DFT results

Mg<sub>6</sub>S<sub>2</sub>Se<sub>3</sub>Te in P3m1 | DFT-r2SCAN | a: 4.194 Å | lattice constant c: 20.53 Å
Ga3PSb2 in Imm2, (100) surface, 6.2 Å film | DFT (LDA) (remark: doubtful: it includes the strain energy of another functional's geometry) | surface formation energy: 0.7 J/m^2